Na2SiAs2 (Ibam); r2SCAN meta-GGA; electron mass parallel to the a-axis: 0.54 m0; me*[010]: 0.65 m0; electron effective mass along [001]: 1.2 m0
C22H24Eu2O16 (P-1); r2SCAN+rVV10; me* at 7° from a: 18 m0; effective electron mass at 11° to the b* axis: 44 m0
KCrH2F6 (C2/c); r2SCAN+U; electron effective mass along [001]: 13 m0
KLiHg2Br6 (R-3); r2SCAN+rVV10; ab-plane effective electron mass: 0.45 m0; electron effective mass along [001]: 0.84 m0
KAlWO5 (C2/c); r2SCAN meta-GGA; me* (5° from [001]): 0.72 m0; me* (5° from a*): 5.6 m0; me*[010]: 20 m0
AcPtI (P-3m1); r2SCAN+rVV10; ab-plane effective electron mass: 0.73 m0; electron effective mass along [001]: 2.3 m0
Hf2CoRhSb2 (Pm); r2SCAN meta-GGA; me* (2° from a*): 1.1 m0; me*[010]: 1.7 m0; me* (2° from [001]): 2.7 m0
CsKZrS3 (C2/c); r2SCAN+rVV10; electron effective mass at 6° from [10−1]: 1.2 m0; electron effective mass at 2° from [101]: 3.0 m0; me*[010]: 4.7 m0